Simulation summary

With LDA, we obtain for corundum-type V2O3 [R-3c] (+1% biaxial strain in the (11-20) plane, other dimensions held) a mean density of states in a window of roughly ±0.2 eV centred on EF of 0.687 states/eV per atom, a spin polarization around the Fermi energy of 54.88 % and a maximum atom-resolved spin moment of 0.951 μB. Experiment gives unstrained V2O3 (R-3c) an ordered moment of 1.2 μB (for V).
Calculations on Pt4Zr4CN [C2/m] with HSE06 yield a mean density of states in a window of roughly ±0.2 eV centred on EF of 0.520 states/eV per atom.
Calculations on ScTaC2 [Pmmn] with revTPSS yield a mean density of states in a window of roughly ±0.2 eV centred on EF of 0.143 states/eV per atom.
With HSE06, we obtain for FeCo2Pd5 [Cmmm] a mean density of states in a window of roughly ±0.2 eV centred on EF of 0.338 states/eV per atom, a spin polarization around the Fermi energy of -39.14 % and a maximum atom-resolved spin moment of 3.507 μB.
Calculations on AgMnS2 [P6_3/mmc] with v2-sregTM yield a mean density of states in a window of roughly ±0.2 eV centred on EF of 0.391 states/eV per atom, a spin polarization around the Fermi energy of -61.85 % and a maximum atom-resolved spin moment of 2.019 μB.
With rVV10, we obtain for ScIr2Ga4 [R-3m] a mean density of states in a window of roughly ±0.2 eV centred on EF of 0.486 states/eV per atom.
Calculations on ordered Ti0.5Zr0.5N [P-6m2] with r2SCAN yield a mean density of states in a window of roughly ±0.2 eV centred on EF of 0.280 states/eV per atom and an average vF of 4.176 10⁵ m/s.
Calculations on TaNb2N3 [Immm] (at 1.5 GPa) with PBEsol yield a mean density of states in a window of roughly ±0.2 eV centred on EF of 0.440 states/eV per atom.
With SCAN, we obtain for Nb7Sn [I4/mmm] a mean density of states in a window of roughly ±0.2 eV centred on EF of 1.133 states/eV per atom.
With rev-vdW-DF2, we obtain for ScBN2 [Pmma] (at the lattice parameters of AlBN2) a mean density of states in a window of roughly ±0.2 eV centred on EF of 0.178 states/eV per atom.
With PBEsol, we obtain for NbCr3C4 [Pm-3m] (-3% biaxial strain parallel to (001), zero out-of-plane strain) a mean density of states in a window of roughly ±0.2 eV centred on EF of 0.878 states/eV per atom, a spin polarization around the Fermi energy of 34.40 %, a maximum atom-resolved spin moment of 0.709 μB, a magnetocrystalline anisotropy energy (positive for an easy axis) of 0.003 meV/atom, a MAE per unit volume (positive for easy-axis anisotropy) of 0.046 MJ/m³ and an orbital part of the moment on the most strongly magnetic element of -0.007 μB.
With r2SCAN, we obtain for Ga4NAs3 [Cm] (+2.25% shear strain between [010] and [100]) a mean density of states in a window of roughly ±0.2 eV centred on EF of 0.029 states/eV per atom, a strain energy per atom of 1.310 meV/atom and a tangential stress of 0.956 GPa.
With r2SCAN, we obtain for Mg2Au2Ga [Fdd2] a mean density of states in a window of roughly ±0.2 eV centred on EF of 0.298 states/eV per atom and a relative energy vs. the Immm polymorph of 30.04 meV/atom.
Calculations on CdMoN2 [P6_3mc] (uniaxial strain ε = -1.5% along [0001]) with PBEsol yield a mean density of states in a window of roughly ±0.2 eV centred on EF of 0.136 states/eV per atom, a strain energy per atom of 3.907 meV/atom and a stress along the uniaxial loading direction (positive for tension) of -6.323 GPa.
Calculations on MnS5F [C2] with r2SCAN+rVV10 yield a mean density of states in a window of roughly ±0.2 eV centred on EF of 0.286 states/eV per atom, a spin polarization around the Fermi energy of 29.07 % and a maximum atom-resolved spin moment of 3.938 μB.
Calculations on Ag4Ni4Bi [I4/mmm] with HSE12s yield a mean density of states in a window of roughly ±0.2 eV centred on EF of 0.254 states/eV per atom, a spin polarization around the Fermi energy of -8.00 % and a maximum atom-resolved spin moment of 1.030 μB.